SnBaLi₂Se₄ (100) surface in Ama2 / HSE06, as a correction to r2SCAN+rVV10 / ionisation energy by HSE06 at the most stable face: 4.94 eV / electron affinity by HSE06: 2.13 eV
CdCu₂GeTe₂Se₂ in Fmm2 / DFT-r2SCAN / density: 5.83 g/cm³ / energy above competing phases: 29 meV/atom / cohesive energy: 3.10 eV/atom / states at Fermi level: 0.01 per eV per atom
MnZn5 in P-62m / DFT-r2SCAN / volume: 14.2 Å³/atom
MoMgO₄ in P1̄ / DD-r2SCANH with spin-orbit coupling / excess of the least direct gap over the band gap by DD-r2SCANH: 0.05 eV
pyrochlore Ru₂Nd₂O₇ (110) surface / DFT-r2SCAN / work function: 4.35 eV
SnPtLa₃ (101) surface in Pnma / r2SCAN+rVV10 / surface energy: 0.97 J/m2
Ti3Nb2MoB4 in Amm2 / DFT-r2SCAN / shear modulus: 168 GPa / Young's modulus: 404 GPa
Ga₄MgLa in P6/mmm / r2SCAN+rVV10 / shear modulus: 36 GPa / Young's modulus: 91 GPa
shortite Na₂Ca₂C₃O₉ / r2SCAN+rVV10 / density: 2.69 g/cm³ / energy above competing phases: -10 meV/atom / cohesive energy: 5.73 eV/atom; vs experiment: density = 2.6 g/cm³ (shortite, microbalance)
Pb₂₆Hg (211) surface in Fm3̄m / DFT-r2SCAN / work function: 3.90 eV
GaBa₃O₅ (100) surface in I4/mcm / DFT-r2SCAN / surface energy: 0.55 J/m2
SiAsTe3 in R-3 / a fit to the RPA's screening (on r2SCAN's bands) / inverse range of the screening: 1.17 Å⁻¹
CuCo₃Sc₄ in P4/mmm / DFT-r2SCAN / calculated band gap: 0.00 eV
Mg₂Si₂As₃P in C2, gap: HSE06, wavelength: 589, thickness: 500 / r2SCAN with independent particles and HSE06's gap, where absorption reaches 1 per μm (remark: 0.83 eV above the gap) / photon energy at which absorption reaches 1 per μm: 2.66 eV
ScLiO₂ in I4₁/amd / DD-r2SCANH / excess of the least direct gap over the band gap by DD-r2SCANH: 0.02 eV
TiZn₁₁Cd₄Se₁₆ in I4̄2m / DFT-HSE06 / calculated band gap: 0.97 eV
alpha-V₂Zn₂O₇ / a fit to the RPA's screening (on r2SCAN's bands) / inverse range of the screening: 1.32 Å⁻¹
Li2Sn2Se3 in P21/c / r2SCAN+rVV10 / shear modulus: 12 GPa / Young's modulus: 31 GPa
PbSc₂N in P6₃/mmc / DFT-r2SCAN / formation energy: -1.33 eV/atom
AlFe₂Tm (001) surface in Pmma / DFT-r2SCAN (remark: on (001), O nearest to Tm, H to Al) / barrier to splitting adsorbed H2O in r2SCAN: 0.34 eV / transition-state energy for splitting H2O in r2SCAN: -0.511 eV
Ti₅In₂N₃ in R3̄m / DFT-r2SCAN / bulk modulus: 166 GPa
wurtzite CdTe in P6₃mc / r2SCAN+rVV10 / shear modulus: 13 GPa / Young's modulus: 36 GPa; vs experiment: CdTe (F-43m): shear modulus = 13.9 GPa (polycrystal); CdTe (cubic, F-43m): Young's modulus = 36.52 GPa
Zr₄YN₆ in Cmcm / r2SCAN+rVV10 / formation energy: -1.99 eV/atom
NbZr₃C₄ in C2/m / DFT-r2SCAN / bulk modulus: 251 GPa